{"compound": "(111)-oriented Si slab terminated with one H per top atom and then given 0.9 F-for-H substitutions per nm²", "system": "recoil ejection of SiF from the surface, SiF recoiling as a unit along the outward normal, bound to the surface by 3 Si–Si bonds, its Si initially 1.63 Å below the uppermost atom, 1.15 nm² supercell at 0 K", "method": "r²SCAN", "mean length of its Si-Si bonds to the surface (before the kick) [Å]": 2.35, "Si-F bond length within the group (before the kick) [Å]": 1.63, "total Bader charge of the group (before the kick) [e]": -0.21}